Calculated properties

Q: What does RPBE on r²SCAN+rVV10 geometries give for one Pb atom on free-standing monolayer 1H-WS2 with two S vacancies, one in each face and as close as they can be (remark: the same calculation in r2SCAN+rVV10 missed its lab check)?
A: The binding energy at the most stable site, relative to the free atom (positive = bound) is 1.81 eV, the energy at the penetration transition state, referenced to the free atom is 4.28 eV, the most favorable site energy, adatom on the perfect sheet as reference is -1.38 eV and the energy at the top of the pass-through path measured from the adatom state on the pristine monolayer is 4.71 eV.

Task: estimate the HSE06+rVV10 on r²SCAN+rVV10 geometries result for one Al atom on free-standing monolayer h-BN with a six-atom hole (one ring) (remark: the same calculation in r2SCAN+rVV10 missed its lab check).
Answer: binding energy at the most stable site, relative to the free atom (positive = bound) 5.52 eV and most favorable site energy, adatom on the perfect sheet as reference -5.20 eV

Q: What does rev-vdW-DF2 on r²SCAN+rVV10 geometries give for one Au atom on a free-standing pristine ZrS2 monolayer with the octahedral 1T structure (remark: the same calculation in r2SCAN+rVV10 missed its lab check; may not be converged)?
A: The binding energy at the most stable site, relative to the free atom (positive = bound) is 1.54 eV and the energy at the penetration transition state, referenced to the free atom is 0.51 eV.

Task: estimate the RPBE on r²SCAN+rVV10 geometries result for single Ti atom on unsupported 1H-phase MoS2 monolayer with one Mo atom removed (remark: the same calculation in r2SCAN+rVV10 missed its lab check).
Answer: binding energy at the most stable site, relative to the free atom (positive = bound) 11.70 eV and most favorable site energy, adatom on the perfect sheet as reference -9.62 eV

Q: What does RPBE on r²SCAN+rVV10 geometries give for single Nb atom on free-standing monolayer 1H-MoS2 with a V_MoS6 vacancy complex (one Mo and its six S neighbours missing) (remark: the same calculation in r2SCAN+rVV10 missed its lab check; includes a lasting relaxation of the sheet; the empty opening is metastable)?
A: The binding energy at the most stable site, relative to the free atom (positive = bound) is 8.16 eV, the energy at the penetration transition state, referenced to the free atom is -7.41 eV, the most favorable site energy, adatom on the perfect sheet as reference is -6.00 eV and the energy at the top of the pass-through path measured from the adatom state on the pristine monolayer is -5.25 eV.

Task: estimate the RPBE on r²SCAN+rVV10 geometries result for one Sc atom on free-standing pristine monolayer 1H-WS2 (remark: the same calculation in r2SCAN+rVV10 missed its lab check).
Answer: binding energy at the most stable site, relative to the free atom (positive = bound) 1.18 eV and energy at the penetration transition state, referenced to the free atom 3.17 eV

Task: estimate the HSE06+rVV10 on r²SCAN+rVV10 geometries result for one Mg atom on unsupported monolayer h-BN with a di-vacancy defect (remark: the same calculation in r2SCAN+rVV10 missed its lab check).
Answer: binding energy at the most stable site, relative to the free atom (positive = bound) 5.82 eV, energy at the penetration transition state, referenced to the free atom -5.64 eV, most favorable site energy, adatom on the perfect sheet as reference -5.66 eV and energy at the top of the pass-through path measured from the adatom state on the pristine monolayer -5.48 eV

Task: estimate the rev-vdW-DF2 result for isolated Ca atom on a suspended pristine 1H-NbS2 monolayer (remark: the same calculation in r2SCAN+rVV10 missed its lab check).
Answer: binding energy at the most stable site, relative to the free atom (positive = bound) 5.18 eV, energy at the penetration transition state, referenced to the free atom -0.26 eV, E_f at the lowest-energy site (μ_Ca = bulk Ca) -3.31 eV and ΔE_TS for passing through the sheet (ref. bulk Ca) 1.61 eV

Task: estimate the r²SCAN+rVV10 result for one Li adatom on freestanding intact graphene with the in-plane lattice expanded by 4% biaxially (remark: this method missed its lab check).
Answer: binding energy at the most stable site, relative to the free atom (positive = bound) 1.76 eV, energy at the penetration transition state, referenced to the free atom 4.08 eV, E_f at the lowest-energy site (μ_Li = bulk Li) -0.14 eV and ΔE_TS for passing through the sheet (ref. bulk Li) 5.70 eV

Task: estimate the rev-vdW-DF2 on r²SCAN+rVV10 geometries result for isolated V atom on a suspended pristine 1H-MoTe2 monolayer (remark: the same calculation in r2SCAN+rVV10 missed its lab check).
Answer: binding energy at the most stable site, relative to the free atom (positive = bound) 4.52 eV and energy at the penetration transition state, referenced to the free atom -1.14 eV

Q: What does PBEsol on rescaled r²SCAN geometries give for the Ti-C pair (Ti on Ru's site and interstitial C) in Ru in P63/mmc (96-site supercell, 3.34 Å apart, sharing 3 host neighbours, C beside 6 Ru) (remark: not checked against measurements)?
A: The E_b (positive if bound) is 0.165 eV.

Task: estimate the HSE06+rVV10 on r²SCAN+rVV10 geometries result for an isolated Ca atom on suspended graphene with a 555-777 reconstructed double vacancy (remark: the same calculation in r2SCAN+rVV10 missed its lab check).
Answer: binding energy at the most stable site, relative to the free atom (positive = bound) 3.23 eV, energy at the penetration transition state, referenced to the free atom 5.62 eV, most favorable site energy, adatom on the perfect sheet as reference -2.33 eV and energy at the top of the pass-through path measured from the adatom state on the pristine monolayer 6.52 eV